Computed values

Q: What does r2SCAN+rVV10 give for the band of the antisymmetric Mo-Cl stretch of Cl bonded to Mo (the higher in wavenumber of 2 such; one mode per cell) at the reacting site before the step O-MoCl4* + AlMe3 → O-MoMeCl3* + AlMe2Cl (earlier: MoCl5 binds at O-H and loses Cl as HCl) on α-cristobalite SiO₂(101) slab bearing 4.9 single silanols (≡Si-OH) per square nanometer of surface (1.6 nm² cell)?
A: The mean bond distance of the stretching bonds is 2.246 Å and the bond-projected interatomic force constant in Cartesian coordinates is 14.7 eV/Å².